formula; space group; functional; remark; net moment [μB/atom]
InWO4; P-3m1; r²SCAN; -; 0.00
monoclinic PtPSCl; Pc, no. 7; r²SCAN; -; 0.00
rhombohedral InTa2Se4; R-3m, no. 166; r²SCAN; the magnetic order is undecided; 0.05
hexagonal CuH (copper hydride); P63mc, no. 186; r²SCAN; -; 0.00
rhombohedral La3YO6; R-3, no. 148; HSE06; -; 0.00
orthorhombic BeSiO3; Aem2, no. 39; HSEsol; -; 0.00
monoclinic Ba2Zn2ClF7; P21/m, no. 11; r²SCAN; -; 0.00
monoclinic Nd2MgSnO6; P21/c, no. 14; r²SCAN; 4f moments left out; 0.00